initially unpassivated, dimerized silicon (100) in the buckled p(2×2) structure, after taking up 1.7 HBr per nm² by adsorption, reaction HBr(g) → HBr(surface, split or whole), A = 1.18 nm² per surface cell; rev-vdW-DF2//r²SCAN+rVV10 (remark: r2SCAN+rVV10 missed its lab check on metals); mean energy of reaction for building up this coverage from zero -2.76 eV; interval-averaged reaction energy (coverage from 0.8/nm² to the current coverage) -2.80 eV
amorphous In-Ga-Zn oxide (In:Ga:Zn = 2:1:3), O atom (of a hydroxyl; neighbours Zn at 2.01 Å (which has 4 O), Zn at 2.02 Å (4 O), Zn at 2.04 Å (4 O); H at 0.979 Å; 0.98 Å from the defect) at interstitial H (charge +1; as a hydroxyl; nearest metals Zn at 2.5 Å, Zn at 2.5 Å, In at 2.7 Å, Zn at 2.7 Å and In at 3.0 Å); HSE06 ΔSCF on r²SCAN geometries (remark: a learned potential made the glass; without the cell's charged background, about 0.2 eV higher per unit of positive charge); O 1s core-level shift (CLS) from the mean O binding energy in the pristine film 2.27 eV
bismuth-doped HfO2 in the polar Pca2_1 phase, Bi on 12.5% of cation sites with compensating V_O on 3.12% of O sites, zero stress, single Hf28Bi4O62 SQS, homogeneous polarization switching via the tetragonal phase; LDA (remark: the same calculation in r2SCAN+rVV10 missed its lab check; real films switch at far lower fields); forward-switching intrinsic Ec, from the steepest gradient of the energy–polarization path 11.8 MV/cm; ideal coercive field from the steepest point of the switching energy profile, backward 11.0 MV/cm
ordered Ga0.125Al0.875N (No. 8), Zr_Al, chemically ordered alloy, 4b site, 4 N neighbors, mean bond length 1.89 Å; HSE06 (remark: a lower state may be missing; this method missed its lab check on levels); zero-phonon line for hole capture in charge state 0 4.52 eV; Franck–Condon relaxation energy on hole trapping by the 0 charge state 0.77 eV; average phonon energy for hole capture in charge state 0 76 meV; Huang–Rhys factor S (lower bound, hole capture, q = 0) 10.1; crossing-point barrier for nonradiative multiphonon hole capture by the center in charge state 0 4.59 eV; PL band maximum ħω_max for radiative capture of a VBM hole in charge state 0 3.75 eV
low-density amorphous InGaZnO4 (5.53 g/cm³), Ga atom (bonded to 4 O; 3.00 Å from the defect) at an O vacancy holding two H (charge 0; as two H on metals; the missing O was bonded to 2 In and 2 Zn; nearest metals In at 2.0 Å, Zn at 2.2 Å, In at 2.3 Å, Zn at 2.5 Å and Zn at 3.5 Å); HSE06 on r²SCAN geometries (remark: such values missed their lab check; a learned potential made the glass); C_Q (e²qQ/h) of ⁷¹Ga 15.8 MHz
gas-phase reaction RuO4 + SiF(OSiH3)3 → RuO3(OSi(OSiH3)3)F, second reactant: a molecular model of a fluoride; surface modeled: silica; PW6B95-D3(BJ)//ωB97X-D3(BJ) (remark: not checked against measurements; the saddle lies below the product; a lower saddle may exist); singlet TS enthalpy relative to isolated reactants (T = 298 K) 127.5 kJ mol⁻¹
CHC/CoSi2(110), Co/Si-terminated surface, lateral cell area: 1.21 nm²; optB88-vdW//rev-vdW-DF2 (remark: not checked against measurements); average formation energy per adsorbed species at 0.8 per square nanometre, relative to CH4 and H2 in the gas phase 3.13 eV; average formation energy per adsorbed species at 3.3 per square nanometre, relative to CH4 and H2 in the gas phase 3.22 eV; average formation energy per adsorbed species at 4.9 per square nanometre, relative to CH4 and H2 in the gas phase 3.30 eV; average formation energy per adsorbed species at 6.6 per square nanometre, relative to CH4 and H2 in the gas phase 3.41 eV
rhombohedral lead zirconate (No. 161); LDA (remark: not checked against measurements; the cell is polar, so this may be a frozen ferroelectric's response); εs (at 0 K) 67.3
AlCl3⁺ formation from an isolated Al2Cl6 molecule (e⁻ + Al2Cl6 → AlCl3 + AlCl3⁺ + 2e⁻); CCSD(T)//ωB97X-D3(BJ) (remark: not checked against measurements); thermodynamic energy threshold E_thr at 0 K 12.85 eV
amorphous SiO2 with 4.1 OH/nm², band of the scissor of CH2 bonded to C and Si (one mode per cell) at the reacting site after the step O-H* + Si(nPr)Cl3 → O-Si(nPr)Cl2* + HCl, A_cell = 1.5 nm²; PBEsol (remark: not checked against measurements; one small patch, and a learned potential made the glass; the product may have lower forms); per-cell infrared absorption intensity for light polarized normal to the surface 0.1 km/mol
β-silicon nitride, V_N, most stable configuration of each charge state; HSE06 (remark: not checked against measurements); relaxation volume (charge state -1, electron reservoir at the VBM) -2.9 Å³; relaxation volume in charge state -1 with the Fermi level at the conduction band minimum -5.1 Å³; dE_f/dε_∥ ((001) biaxial strain, tension positive, charge state -1, EF = E_VBM) 291 meV/%; strain derivative of the defect formation energy for uniaxial stress along [100] (tensile strain positive), charge state -1, EF at the VBM, minimum over defect orientations 20 meV/%; max ∂E_form/∂ε for [100] uniaxial stress, tension positive, maximum taken over orientations, charge state q = -1, εF = VBM 148 meV/%
wurtzite gallium nitride (No. 186), Ga_N, charge +3, spin 1/2, about Cs symmetry, nucleus: N with 4 Ga at 1.85 to 1.97 Å, 3.49 Å from the atom with the most spin, mean of 2 alike; HSE06 (remark: this charge is never the stable one); spin-up minus spin-down p occupation in the atom's PAW sphere 0.019 electrons
gas-phase dissociation iPrCpH → iPrCp + H, parent molecule: 1-isopropylcyclopentadiene; r²SCAN-D4//ωB97X-D3(BJ) (remark: not checked against measurements); D_0 3.20 eV
tetragonal PbTiO3 (P4mm), Al on Ti's site; DD-RSH-CAM (remark: this charge state isn't settled); dNN(Al–O) at q = +1 1.81 Å; Al off-site displacement, q = +1 0.15 Å; dNN(Al–O) at q = 0 1.83 Å; Al off-site displacement, q = 0 0.15 Å; dNN(Al–O) at q = -1 1.76 Å; Al off-site displacement, q = -1 0.08 Å
O2 on an otherwise clean Ta(110) surface, coverage 0.81 per nm², reacted: split into 2 × O (on Ta), 1 O-O bond opened; vdW-DF2 (remark: the same calculation in r2SCAN+rVV10 missed its lab check); reactive adsorption energy from the gas (negative if exothermic) -10.12 eV
a free-standing (01-12) film of 8 cation layers cut from α (corundum, R-3c) Ga2O3, indexed on a 5.0 × 5.0 × 13.4 Å cell, with 3 H2O taken up on each face per 27 Å² cell; r²SCAN+rVV10 (remark: not checked against measurements); layer-resolved ECoN averaged over both slab faces, cation layer 1 from the surface 5.5; layer-resolved ECoN averaged over both slab faces, cation layer 2 from the surface 5.7; layer-resolved ECoN averaged over both slab faces, cation layer 3 from the surface 5.7; layer-resolved ECoN averaged over both slab faces, cation layer 4 from the surface 5.7
a shorted capacitor of wurtzite AlN (0001) between Al(110) electrodes, 8 cation planes thick, fcc Al strained to fit the film, abrupt single-domain model; PBEsol with a finer k-mesh on r²SCAN+rVV10 geometries (remark: the same calculation in HSE06 missed its lab check); Φn (P pointing away from the interface) 1.90 eV; n-type Schottky barrier with polarisation pointing towards the interface 1.94 eV; hole injection barrier at the electrode from which the polarization points away 2.32 eV; hole Schottky barrier height with polarization pointing toward the interface 2.28 eV
gas-phase reaction ReBr(CO)5 → Re(CO)5 + Br; PBE0-D3(BJ); bond strength as the dissociation enthalpy at T = 298 K 297.2 kJ mol⁻¹; ΔS of reaction at T = 298 K and p = 1 bar 137 J/(mol K)
CsCl-type IrAl(110)–F–CsCl-type IrAl(110) junction with 7.9 F atoms per nm², stack given from the bottom upwards, close-packed rows aligned; RPBE (remark: the same calculation in r2SCAN missed its lab check; an idealized interface; the parted faces rebuild; a lower structure may exist); W_sep,min 1.74 J m-2
Ni-decorated (10-12)[1-210] symmetric tilt grain boundary in hcp Ru, occupying Ru lattice sites, 1.46 solutes per nm²; PBEsol + Landauer transport (remark: the same calculation in r2SCAN missed its lab check on pure metals' clean boundaries; may not be converged); solute-induced increase in specific grain boundary resistance -0.021 fΩ m²; resistance–area product (RA) 0.523 fΩ m²; mean electron reflectance 47.5 %; ballistic Landauer conductance per unit area 0.9092 ×10¹⁵ S/m²
diamond (carbon), Al_C, charge 0, spin 1/2, about C3v symmetry, nucleus: C with 4 C at 1.52 to 1.56 Å, 4.17 Å from the atom with the most spin, mean of 3 alike; r²SCAN on HSE06 geometries (remark: in a test radical the isotropic part was over 25% off the all-electron value); ¹³C Fermi contact term a 1.47 MHz; dipolar part of the ¹³C hyperfine interaction, (A∥ − A_iso)/2 2.08 MHz
Ga-doped Pt(111) (one substitutional Ga in the topmost layer); RPBE on rescaled rev-vdW-DF2 geometries (remark: the same calculation in rev-vdW-DF2 missed its lab check on pure metals); energy change on replacing one platinum atom with gallium drawn from gaseous GaH3 less 3/2 H2, the removed atom going to solid platinum -2.88 eV; impurity segregation energy, E(this site) − E(same site type 4.6 Å deep) -0.01 eV
BaTiO3 (perovskite, 8 f.u.) with 1 Mg-for-Ti and 2 Ta-for-Ti substitutions, lowest-energy config. found, stress = 0, SG Cm, pseudocubic a ≤ b ≤ c; LDA (remark: not checked against measurements); a-axis lattice constant 3.982 Å; unit cell parameter b 3.982 Å; c lattice parameter 3.985 Å; volume per formula unit 63.17 Å³; average bond angle at the anions bridging octahedra 175.9 deg; greatest deviation of any interaxial angle from 90° 0.1 deg
Heusler LuNi2Sn (No. 225), r2SCAN lattice parameters and atomic positions; HSE06; vF (Fermi-surface average) 5.85 ×10⁵ m/s